| Crystal | Space group | System | Functional | Pd–Se nearest-neighbour bond length for charge -1 [Å] | Distance of the Pd atom from the lattice site, charge -1 [Å] | Pd–Se nearest-neighbour bond length for charge -2 [Å] | Distance of the Pd atom from the lattice site, charge -2 [Å] | Pd–Se nearest-neighbour bond length for charge -3 [Å] | Distance of the Pd atom from the lattice site, charge -3 [Å] |
|---|---|---|---|---|---|---|---|---|---|
| cristobalite-like GeSe2 | I-42d | Pd incorporated on the Ge sublattice | r2SCAN+rVV10 | 2.43 | 0.33 | 2.47 | 0.03 | 2.45 | 0.60 |